Calculated properties

fluorinated monoclinic HfO2(001), with 7.6 bridging F per nm², etch step *HfF2 + *O + HF(g) + H2O(g) → *HfF2-F + *O-H + H2O(g) (HF splitting its H-F bond over HfF2 and O, with H2O as the proton's relay), in-plane supercell area: 1.06 nm2 by r2SCAN+rVV10 (remark: the surface is metastable, as it has a lower form) → ZPVE correction to the pre-reaction co-adsorption energy of both molecules 0.18 eV, ZPVE correction to ΔE_rxn (separated products relative to separated reactants) 0.10 eV
the gas-phase dissociation CdCl2 → CdCl + Cl by ωB97M-V//ωB97X-D3(BJ) (remark: not checked against measurements) → BDE at 0 K 3.97 eV
Si(001)-2×1 with H background coverage around the reaction site and one C atom just beneath that site, reaction Cl* + H* → HCl(g) (recombinative desorption) at neighbouring atoms of two dimers in one row (Si-Cl and Si-H), 2.36 nm² simulation cell by RPBE//r2SCAN+rVV10 (remark: not checked against measurements) → reaction energy to the separated products 2.77 eV, reaction energy to the adsorbed products, before desorption 2.79 eV, energy required to desorb the gaseous product -0.03 eV
gaseous Pt(cod), name: (1,5-cyclooctadiene)platinum by binary-encounter-Bethe (BEB) theory on Hartree-Fock orbitals with an ωB97M-V threshold (remark: not checked against measurements; Hartree-Fock's electronic state may differ from DFT's) → Maxwellian-averaged ionization rate coefficient at an electron temperature of 2 eV 1.3e-15 m³/s, Maxwellian-averaged ionization rate coefficient at an electron temperature of 3 eV 8.1e-15 m³/s, Maxwellian-averaged ionization rate coefficient at an electron temperature of 5 eV 4.4e-14 m³/s, Maxwellian-averaged ionization rate coefficient at an electron temperature of 10 eV 2e-13 m³/s
Ge-I, vacancy–vacancy complex (Vac_Ge–Vac_Ge), at the measured lattice, charge -1, spin 1/2, about Cs symmetry, nucleus: Ge with 3 Ge at 2.48 to 2.50 Å, 3.42 Å from the atom with the most spin by hybrid DFT (HSE06) (remark: this charge is never the stable one; may be spin-contaminated; the isotropic part lacks core polarization) → ⁷³Ge A-tensor principal component with the smallest absolute value -133 MHz, germanium-73 hyperfine tensor eigenvalue with the middle absolute value -133 MHz, largest-magnitude principal value of the ⁷³Ge hyperfine tensor -156 MHz
underdense amorphous InGaZnO4 of density 5.53 g/cm³, O atom (bonded to 2 Ga and 1 Zn; 3.93 Å from the defect) at an O vacancy (charge +2; the missing O was bonded to 3 Ga and 1 Zn; nearest metals Ga at 2.1 Å, Zn at 2.3 Å, Ga at 2.4 Å, Ga at 2.4 Å and Ga at 3.1 Å) by DFT (r2SCAN) (remark: such values missed their lab check; a learned potential made the glass) → NQCC C_Q for ¹⁷O 5.35 MHz, quadrupolar asymmetry parameter η_Q 0.33
Ti(NH)Br4* dissociation to Ti(NH)Br3* + Br* on the TiN(100) surface exposing both N and Ti by rev-vdW-DF2 → Ti-Br bond length in the transition state (breaking bond) 3.97 Å, abs(ν_imag) at the TS, rigid slab 10 cm-1, total net Bader charge of the adsorbed species in the TS geometry -1.36 e, zero-point energy contribution to the forward activation barrier 0.00 eV
OH adsorbed on amorphous SiO2 with 2.1 OSiMe3 and 2.1 OH per nm², non-dissociative adsorption, θ = 0.69 nm⁻² by HSE06-D3//r2SCAN+rVV10 (remark: not checked against measurements; distant slab atoms move, so it may depend on the cell's size; one small patch, and a learned potential made the glass; the surface is metastable, as it has a lower form) → adsorption energy, defined as E(adsorbate/surface) − E(surface) − E(free adsorbate) -0.05 eV
diamond cubic Si [Fd-3m], Co on Si's site, net spin 1 μB at charge 0 and 2 μB at charge -1 by hybrid DFT (HSE06) (remark: may be a broken-symmetry spin state; such values missed their lab check) → structural relaxation energy of the q = 0 state from the atomic positions of the q = -1 state 0.12 eV, S (q = 0, from the q = -1 geometry) 6.2, effective phonon energy ħΩ in charge state 0, along the 0/-1 configuration coordinate 19 meV, structural relaxation energy of the q = -1 state from the atomic positions of the q = 0 state 0.12 eV, S (q = -1, from the q = 0 geometry) 6.5, effective phonon energy ħΩ in charge state -1, along the 0/-1 configuration coordinate 19 meV
clean (111) surface of iridium, surface Ir atom (bonded to 9 Ir, and to Al of the adsorbate; level with the adsorbate-free surface's top heavy atom) beside intact adsorbed AlMeCl2, coverage 0.98 × 10¹⁴ cm⁻² by r2SCAN on r2SCAN+rVV10 geometries → ground-state Bader charge of Ir -0.55 e, Bader charge on core-ionised Ir, counting the hole's positive charge -0.65 e
bare Mo(110) vs. a-SiO2 (4.1 OH/nm²), initial uptake of methoxo(methyl)bis(methylcyclopentadienyl)hafnium with no inhibitor, p_precursor = 10 Pa by transition-state theory on optB88-vdW//r2SCAN+rVV10 (no better than guessing on published processes) (remark: r2SCAN+rVV10 missed its lab check on sticking probabilities; first steps on ideal surfaces, not a film's selectivity; one patch of a glass that a learned potential made; the reference surface relaxed to a lower form; the slab has a lower form; this approach missed its lab check on selectivity; uptake on Mo(110) may be too high) → log10 of the uptake rate ratio of Mo(110) to SiO2 at 150 °C 0.0, log10 of the uptake rate ratio of Mo(110) to SiO2 at 250 °C 0.0, log10 of the uptake rate ratio of Mo(110) to SiO2 at 350 °C 0.1
rock salt MgO, yttrium at the magnesium position, in the q = +1 charge state by DFT (r2SCAN) → avg. Bader charge (6 O sites, 2.2 Å from defect center) -1.61 e, avg. Bader charge (9 Mg sites, 3.1 Å from defect center) 1.67 e
gaseous H3PO3, name: phosphonic acid by CCSD(T)//ωB97X-D3(BJ) → vertical ionization energy 11.64 eV
reaction Ni(CH2CHCH2)(Cp)* + H* → Ni(CH2CHCH2)* + CpH* on Al/Ni-terminated NiAl(110) by rev-vdW-DF2 (remark: this method missed its lab check; the path may rise further; only an estimate, as no saddle converged) → activation energy relative to the separately adsorbed reactants 1.83 eV
splitting of surface-bound HF into fluorine and hydrogen adatoms on the (0001) face of ruthenium already carrying 3.9 CO per square nanometer, periodic surface cell of 1.02 square nanometres by rev-vdW-DF2 (remark: this method missed its lab check on clean surfaces' barriers; it binds differently on the clean surface) → difference in gas-referenced transition-state energy between the covered and clean surfaces (covered − clean) -0.01 eV
Cu [Fm-3m], cleavage through a sheet of Zn on Cu sites in the (111) plane, 4.52 Zn per nm² or 1 per 4 primitive cells of the plane, neutral cell, cut between atomic planes 2.06 Å apart by PBEsol on rescaled r2SCAN geometries (remark: not checked against measurements) → Griffith work of fracture after relaxation (both fracture surfaces together) 3.09 J m-2
BH3 adsorbed on a (111) rhodium surface already carrying 1.9 acetylacetonate groups per square nanometer, 1.57 nm² cell, acac: acetylacetonate by optB88-vdW//rev-vdW-DF2 (remark: the same calculation in rev-vdW-DF2 missed its lab check on clean surfaces; the clean surface's cell may differ in width) → shift in adsorption energy vs. the clean surface (positive if weaker) 0.08 eV
reaction MoCp(CO)2(NO)(g) + 2/3 CH3CH2OH(g) → Mo(s) + 5/6 CpH(g) + 1/6 CH2CHCCH(g) + 2/3 CH3CHO(g) + 3/2 CO2(g) + 2/3 HCN(g) + 1/6 N2(g) by rev-vdW-DF2 (remark: this method missed its lab check, putting depositions too far uphill) → ΔE_elec of reaction 0.36 eV, ΔG at 200 °C with each gas at 1 bar -1.37 eV, ΔG at 300 °C with each gas at 1 bar -1.70 eV, ΔG at 400 °C with each gas at 1 bar -2.02 eV
Σ5 (430)/(100)[001] asymmetric tilt grain boundary in bcc Ta by DFT (r2SCAN) (remark: not checked against measurements) → ideal work of separation 3.88 J m-2
amorphous mixed oxide of indium, gallium and zinc in the atomic proportions 4:2:3, In atom (neighbours O at 2.03, 2.08, 2.09 and 2.54 Å; nearest metal Ga at 3.05 Å; 1.94 Å from the defect) with the most spin in its sphere at an O vacancy (charge +1; the missing O was bonded to 2 In and 2 Zn; nearest metals In at 1.9 Å, Zn at 2.2 Å, In at 2.3 Å, Zn at 2.6 Å and In at 3.4 Å) by HSE06 on r2SCAN geometries (remark: a learned potential made the glass; this form is never the stable one in HSE06) → s-channel spin population in the atom's projector augmented-wave sphere 0.093 electrons, on-site p spin magnetisation within the PAW radius 0.072 electrons, d-orbital spin population in the atom's PAW sphere 0.007 electrons
h-BN (monolayer, free-standing), defect: Mg_B by r2SCAN+rVV10 → ground-state charge for electron chemical potential at midgap -1 e
bimolecular oxidative-addition reaction between RhCl(PF3)(g) and NH3(g) producing RhH(NH2)Cl(PF3)(g) by ωB97X-D3(BJ) → S(TS) − S(separated reactants) at 298 K and 1 bar on the triplet path -129.2 J/(mol K), ΔZPVE from separated reactants to the transition state on the triplet PES -7.8 kJ/mol
gas-phase dissociation MgMe(OH)⁻ → Mg(OH) + CH3⁻ by ωB97M-V//ωB97X-D3(BJ) (remark: not checked against measurements) → energy of dissociation at 0 K 2.85 eV
bare tungsten(110), C6H6 adsorbed, 1.13 nm² periodic slab model by r2SCAN+rVV10 → dipole moment change per cell upon adsorption (positive end outward = positive) 0.52 e Å, ΔΦ -0.84 eV, ZPE correction to E_ads -0.11 eV, harmonic entropy change of adsorption, ΔS_ads(250 °C, 1 bar) -175 J/(mol K)
Si DB (three Si back bonds) with the DB atom replaced by N near the Al2O3/Si(001) interface, 0.9 Å deep in Si, interface 1, top Al2O3/Si(001) interface by DFT (r2SCAN) (remark: one site in one model; shallow levels aren't counted) → stable charge state throughout the Si band gap 0.00 e
loss of one I atom from adsorbed SiF2I to the surface, forming SiF2* and I*, on Si-terminated TaSi2(10-12) by rev-vdW-DF2 (remark: not checked against measurements; the surface itself rearranges) → ΔE_r (each adsorbed species calculated separately) -0.28 eV
porous organosilicate glass (SiCOH) with two methyl groups to three Si (modelled as Si27C18O45H54), one CO molecule, at one cell's lowest site, centred 2.65 Å from the nearest atom of the undisturbed glass, closest contact O to H 2.78 Å by r2SCAN+rVV10 (remark: not checked against measurements; the glass is a bond-switching model) → dissolution energy (referenced to the free gas, negative if favorable) -0.22 eV, ZPE correction to the solution energy 0.02 eV
rock salt Al0.67Sc0.33N with In on 4.17% of the cation sites, stress-free, one quasi-random Al30Sc16In2N48 cell by r2SCAN+rVV10 → effective coordination number of Al 5.8, mean bond length at Al sites 2.076 Å, effective coordination number of Sc 5.9, mean bond length at Sc sites 2.168 Å, effective coordination number of In 5.9, mean bond length at In sites 2.197 Å
Se–Tl pair (neutral atoms, isolated), pair potential normalized to the Coulomb repulsion of the bare nuclei, lowest electronic state obtained by scalar-relativistic r2SCAN (remark: not checked against measurements; lacks spin-orbit coupling, which matters here) → screening function at an interatomic distance of 1.1 Å 0.00406, screening function at an interatomic distance of 1.2 Å 0.00281, screening function at an interatomic distance of 1.3 Å 0.00195, screening function at an interatomic distance of 1.4 Å 0.00134, screening function at an interatomic distance of 1.5 Å 0.000902, screening function at an interatomic distance of 1.6 Å 0.000584
intermediate in the aqueous oxidation of the Si-H bond of Si(SiH3)F2-H (a cluster model of silicon) by HO2⁻, 3 further explicit waters, etchant at 1 mol/L, multistep oxidation; at this point: adduct by B3LYP-D4/C-PCM → Si-H bond distance (bond to the leaving group) 1.483 Å, Si–O bond distance (new bond) 1.800 Å, new bond–leaving group bond angle 92 degrees
gaseous Fe(allyl)2⁻, quartet, anion of: bis(allyl)iron by ωB97X-D3(BJ) (remark: a ground state's spin is unsure) → minimum Fe–C distance between central atom and ligand 2.014 Å, largest Fe–C separation between centre and ligand 2.207 Å, allyl-Fe-allyl angle 168 degrees
the gas-phase dissociative ionization e⁻ + Si(nPr)Cl3 → Si(nPr)Cl2⁺ + Cl + 2 e⁻ by r2SCAN-D4//ωB97X-D3(BJ) (remark: not checked against measurements) → thermodynamic threshold energy at 0 K 11.77 eV